First-principles data

r²SCAN+rVV10 shifted to the HSE06 gap predicts that UBi₂BaS₆ (R-3) has a n∞ of 2.40, a high-frequency dielectric constant of 5.75, a n(589 nm) of 2.54, a birefringence in the long-wavelength limit of 0.050, a refractive-index anisotropy at 589 nm of 0.078 and a direct absorption edge (α = 1 μm⁻¹) of 2.56 eV.

r2SCAN predicts that SrAu4Zn2 (I4/mmm) has a Bader partial charge averaged over Sr sites of 1.44 e, a Bader partial charge averaged over Au sites of -0.60 e and a Bader partial charge averaged over Zn sites of 0.48 e.

r2SCAN gives ZnNiTa (P-62m) a modulus of rigidity of 85.7 GPa, a modulus of elasticity of 224 GPa, a Poisson's ratio (μ) of 0.31, a theoretical density of 12.3 g cm⁻³, a K of 195 GPa and an A^U of 0.25.

r²SCAN+rVV10 gives NpLa₂Tl₃Te₆ (C2/m) a minimum neptunium–tellurium bond distance d_min of 3.17 Å, a minimum lanthanum–tellurium bond distance d_min of 3.22 Å and a minimum thallium–tellurium bond distance d_min of 3.45 Å.

r2SCAN gives ZrCe₂S₅ (Pnma) a m(Ce) of 0.98 Bohr magnetons.

r2SCAN predicts that Al₅Sc₄Ba (P4/mmm) has a Drude plasma energy ħΩ_p of 3.17 eV, a vF,rms of 3.83 ×10⁵ m/s, a ρλ of 20.7 ×10⁻¹⁶ Ω m², a minimum plasma energy ħω_p of 1.68 eV, a ħω_p (max) of 3.70 eV and a best-axis ρλ of 15.5 ×10⁻¹⁶ Ω m².

r²SCAN+rVV10 predicts that rock-salt LaAs (Fm-3m) has a CIE L* of 63, a color coordinate a* of 3, a CIELAB b* of 0.00 and a C*ab of 3.

r²SCAN+rVV10 gives K3InCl6 (P21/c) a mean energy of the filled chlorine 3p states measured from the valence band edge of -1.10 eV.